At the r²SCAN with HSE06 band edges level, Zn vacancy in CdZnO2 (Pna21) (remark: further charges may be stable) shows a trap level E<sub>t</sub> − E<sub>v</sub> (2+/0) of 0.57 eV, a trap depth E<sub>c</sub> − E<sub>t</sub> (2+/0) of 1.03 eV, a trap level E<sub>t</sub> − E<sub>v</sub> (-/2-) of 1.18 eV and a trap depth E<sub>c</sub> − E<sub>t</sub> (-/2-) of 0.42 eV.

At the r²SCAN+rVV10 with HSE06 band edges level, a Mg antisite on the Cu site in Cu<sub>2</sub>MgGeTe<sub>4</sub> (I-42m, No. 121) shows a trap level E<sub>t</sub> − E<sub>v</sub> (+/0) of 0.85 eV and a trap depth E<sub>c</sub> − E<sub>t</sub> (+/0) of 0.03 eV.

According to DFT (r2SCAN), Ba<sub>3</sub>Pt<sub>2</sub>O<sub>7</sub> (010) (Cc, No. 9) (top layer BaO, then BaPt) has a perpendicular relaxation of the outermost oxygen atoms away from the slab's central plane of -0.34 Å and a perpendicular relaxation of the outermost barium atoms away from the slab's central plane of -0.14 Å.

At the hybrid DFT (HSE06) level, a random alloy of Ga<sub>1.5</sub>Sb<sub>0.5</sub>O<sub>3</sub> (C2/m, No. 12) (remark: The cell didn't keep the structure that is given, since its atoms moved up to 1.4 Å from their sites, so its values are those of a distorted form) shows a calculated band-gap energy of 2.86 eV.

According to DFT (r2SCAN), the (10-10) surface of YCuSi (P63/mmc) (ending in CuSi over CuSi) has an E<sub>vac</sub> − E<sub>F</sub> of 4.67 eV.

According to r²SCAN+rVV10, a self-trapped hole in BaB<sub>2</sub>Se<sub>4</sub> (Cc, No. 9) has a trapping energy E<sub>trap</sub> of 0.06 eV, a level energy relative to the VBM (E − E<sub>VBM</sub>) of 0.69 eV and a lattice distortion energy of 0.63 eV.

According to r²SCAN with HSE06 band edges, Li substituting for Zn in RbZn<sub>4</sub>(BO<sub>3</sub>)<sub>3</sub> (P2/c, No. 13) (site 4g at 0.49 0.15 0.12) (remark: further charges may be stable) has a trap level E<sub>t</sub> − E<sub>v</sub> (0/-) of 1.53 eV and a trap depth E<sub>c</sub> − E<sub>t</sub> (0/-) of 3.24 eV.

At the DFT (r2SCAN) level, C54 TiSi<sub>2</sub> (001) (top layer TiSi<sub>2</sub>, then TiSi<sub>2</sub>) shows a direction-averaged surface stress (tensile positive) of 3.1 N/m.

According to r²SCAN with HSE06 band edges, a vacancy on the F sublattice in YAgMgF<sub>6</sub> (P4<sub>2</sub>nm, No. 102) (site 4c at 0.17 0.17 0.51, in the growth that favours it most) (remark: further charges may be stable) has a formation energy E<sub>f</sub> of the defect with charge +1 for a Fermi level at the top of the valence band of 0.07 eV, a formation energy E<sub>f</sub> of the defect with charge 0 for a Fermi level at the top of the valence band of 3.25 eV and a formation energy E<sub>f</sub> of the defect with charge -1 for a Fermi level at the top of the valence band of 5.80 eV.

At the DFT (r2SCAN) level, Zr<sub>5</sub>Al<sub>4</sub> (10-10) (P6<sub>3</sub>/mcm, No. 193) (top layer Al, then Zr) shows a perpendicular relaxation of the outermost aluminum atoms away from the slab's central plane of -0.06 Å.

According to DFT (r2SCAN), the (110) surface of SmRh3C (Pm-3m) (ending in half a plane of Rh over SmRhC) has an E<sub>vac</sub> − E<sub>F</sub> of 3.67 eV.

According to hybrid DFT (HSE06), La on Zr's site next to W on Hf's site in HfZrO4 (Pc) (an ordered alloy) (remark: La_Zr–W_Hf(-7) may not be converged; some electrons of La_Zr–W_Hf(-7) may be the host's own; the host may rearrange around La_Zr–W_Hf(-7); some electrons of W_Hf(-6) may be the host's own; W_Hf(-6) may not be converged; the host may rearrange around W_Hf(-6)) has a pair binding energy (La<sub>Zr</sub> (q = -1) + W<sub>Hf</sub> (q = -6) ⇌ (La<sub>Zr</sub>-W<sub>Hf</sub>) (q = -7), positive if bound) of -0.25 eV.

According to DFT (r2SCAN), a dilute Pd solute in Tm<sub>6</sub>Cu<sub>16</sub>Al<sub>7</sub> (Fm-3m, No. 225) (remark: it replaces Cu; with a chemical potential of -0.22 eV for the replaced atom) has an E<sub>sol</sub> relative to the pure solute element of -1.24 eV.

At the r²SCAN with HSE06 band edges level, Tl substituting for Pb in Pb<sub>5</sub>O<sub>4</sub>(SO<sub>4</sub>) (P2<sub>1</sub>/c, No. 14) (site 4e at 0.38 0.06 0.62, in the growth that favours it most) shows a formation energy with the Fermi level at midgap of 0.17 eV.

At the r²SCAN+rVV10 with HSE06 band edges level, Y substituting for Th in K<sub>2</sub>ThSeS<sub>2</sub> (C2/m, No. 12) shows a ZPL of the conduction-band-to-defect transition (initial charge state 0) of 2.60 eV, a relaxation energy for electron capture in charge state 0 of 0.98 eV, a mean phonon energy E<sub>ph</sub> for capture of an electron by the 0 charge state of 18 meV, a lower bound on the Huang–Rhys factor S for electron capture in charge state 0 of 54.8, a classical CC-diagram barrier to nonradiative electron trapping by a defect of charge 0 of 0.67 eV and a PL band maximum ħω_max for radiative capture of a CBM electron in charge state 0 of 1.62 eV.

According to DFT (r2SCAN), Ca<sub>4</sub>Ir<sub>8</sub>As<sub>7</sub> (001) (P2<sub>1</sub>/m, No. 11) (top layer half a layer of Ca, then Ir) has a surface energy γ̄ (mean of top and bottom surfaces) of 1.02 J/m2 and a mean tensile surface stress τ (in-plane average) of 0.6 N/m.

According to r²SCAN with HSE06 band edges, Al substituting for Si in MgSi<sub>2</sub>B<sub>12</sub> (Pnma, No. 62) (site 4c at 0.08 0.25 0.87) has a ZPL of the conduction-band-to-defect transition (initial charge state 0) of 1.38 eV, a relaxation energy for electron capture in charge state 0 of 0.29 eV, a mean phonon energy E<sub>ph</sub> for capture of an electron by the 0 charge state of 75 meV, a lower bound on the Huang–Rhys factor S for electron capture in charge state 0 of 3.8, a classical CC-diagram barrier to nonradiative electron trapping by a defect of charge 0 of 1.05 eV and a PL band maximum ħω_max for radiative capture of a CBM electron in charge state 0 of 1.10 eV.

At the DFT (r2SCAN) level, ScPtAl (101) (Pnma, No. 62) (top layer ScPt, then Sc) shows an E<sub>vac</sub> − E<sub>F</sub> of 3.65 eV.

According to DFT (r2SCAN), Ba(NO<sub>3</sub>)Cl (101) (Pnma, No. 62) (top layer Cl, then Ba) has a perpendicular relaxation of the outermost chlorine atoms away from the slab's central plane of -0.22 Å.

According to r²SCAN+rVV10 with HSE06 band edges, Si substituting for Al in ordered AlSb<sub>0.5</sub>As<sub>0.5</sub> (P-4m2, No. 115) has a trap level E<sub>t</sub> − E<sub>v</sub> (+/0) of 1.31 eV and a trap depth E<sub>c</sub> − E<sub>t</sub> (+/0) of 0.02 eV.

According to hybrid DFT (HSE06), Sn on C's site next to interstitial C in C (Fd-3m) (remark: Sn_C–C_i(+2) may not be converged; Sn_C–C_i(+1) may not be converged; at or just beyond a band edge in HSE06) has a trap level E<sub>t</sub> − E<sub>v</sub> (2+/+) of -0.05 eV and a trap depth E<sub>c</sub> − E<sub>t</sub> (2+/+) of 5.36 eV.

At the hybrid DFT (HSE06) level, a Ba antisite on the Ag site in BaAg<sub>2</sub>MgV<sub>2</sub>O<sub>8</sub> (P-3, No. 147) shows a trap level E<sub>t</sub> − E<sub>v</sub> (+/0) of 3.21 eV and a trap depth E<sub>c</sub> − E<sub>t</sub> (+/0) of 1.22 eV.

According to DFT (r2SCAN), D023 TiAl<sub>3</sub> (001) (top layer 2 Al, then Al) has an E<sub>vac</sub> − E<sub>F</sub> of 4.18 eV.

At the r²SCAN with HSE06 band edges level, N substituting for O in Sr<sub>4</sub>Zr<sub>3</sub>TiO<sub>12</sub> (P-1, No. 2) (site 2i at 0.24 0.73 0.53) shows a N<sub>unpaired</sub> (q = +3) of 0.00, a N<sub>unpaired</sub> (q = +2) of 1, a N<sub>unpaired</sub> (q = +1) of 0.00 and a N<sub>unpaired</sub> (q = -1) of 0.00.